Calculated properties

Cu6In (R-3); r2SCAN; mean Bader effective charge QB of Cu: -0.05 e; mean Bader effective charge QB of In: 0.29 e
NbRbBr6 (F-43m); r2SCAN+SOC; spin-orbit splitting energy Δ0 of the valence band: 0.27 eV; spin splitting of the valence band: 0.00 meV; conduction-band spin splitting Δc: 0.00 meV